Computed values

With r2SCAN with HSE06 band edges, we obtain for SrSi on GaN(0001) (remark: this method failed its lab check) an electron barrier of 0.53 eV and a hole barrier of 2.62 eV. Calculations on NiTiO3(0001) contacted by RuAl(111) with r2SCAN+rVV10 with HSE06 band edges (remark: this method failed a lab check: a barrier's change between two metals on one substrate) yield an electron barrier of 1.76 eV and a hole barrier of 2.40 eV. Calculations on a Lu3Si5/c-BN(110) Schottky junction with r2SCAN with HSE06 band edges (remark: this method failed its lab check) yield an electron barrier of 2.45 eV and a hole barrier of 3.33 eV. Calculations on HfPd3 on InAlP2(110) with r2SCAN with HSE06 band edges (remark: this method failed its lab check) yield an electron barrier of 0.90 eV and a hole barrier of 1.34 eV. With r2SCAN with HSE06 band edges, we obtain for a Ca2In/Cd2SeTe(001) Schottky junction (remark: this method failed its lab check) an electron barrier of -0.29 eV and a hole barrier of 1.38 eV. Calculations on an Ag/Ga2AsSb(110) Schottky junction with r2SCAN with HSE06 band edges (remark: this method failed a lab check: a barrier's change between two contacts on one III–V crystal; this method failed a lab check: a barrier's change between two nitrides or other such compounds on Si or Ge) yield an electron barrier of 0.22 eV and a hole barrier of 0.19 eV. Calculations on a Rh2Si/Si(001) Schottky junction, with interfacial Ge with r2SCAN with HSE06 band edges (remark: this method failed its lab check) yield an electron barrier of 0.63 eV and a hole barrier of 0.49 eV. With r2SCAN+rVV10 with HSE06 band edges, we obtain for P6/mmm ZrB2(11-20) on P-3m1 Cs2PtC2(10-10) (remark: this method failed a lab check: a barrier's change between two metals on one substrate) an electron barrier of 0.19 eV and a hole barrier of 1.32 eV.